Crystal; System; Method; Remark; Result
zinc-blende-type AlN alloyed with Mg and Zr at cation fractions of 12.5% and 12.5%, respectively; cell and ions relaxed to zero stress, single Al36Mg6Zr6N48 SQS cell; r2SCAN+rVV10; -; "effective coordination of Al atoms 4.0; average bond length l_av of Al 1.903 Å; effective coordination of Zr atoms 4.0; average bond length l_av of Zr 2.052 Å; effective coordination of Mg atoms 4.0; average bond length l_av of Mg 2.058 Å"
monoclinic hafnium dioxide; indium-for-hafnium substitution, charge state -1, free-carrier scattering neglected, defect concentration 1 × 10²⁰ cm⁻³; HSE06 (partly with r2SCAN force constants) + T-matrix and Boltzmann transport; "the same calculation in r2SCAN missed its lab check on dopants that give free carriers; the defect's scattering is probably a little low; the host's anharmonic force constants fit less well than usual"; "mean phonon-defect scattering rate τ⁻¹ at a frequency of 1.5 THz 1.0 ns⁻¹; mean phonon-defect scattering rate τ⁻¹ at a frequency of 2 THz 3.3 ns⁻¹; mean phonon-defect scattering rate τ⁻¹ at a frequency of 3 THz 13 ns⁻¹; mean phonon-defect scattering rate τ⁻¹ at a frequency of 4 THz 22 ns⁻¹; mean phonon-defect scattering rate τ⁻¹ at a frequency of 6 THz 17 ns⁻¹; mean phonon-defect scattering rate τ⁻¹ at a frequency of 8 THz 46 ns⁻¹"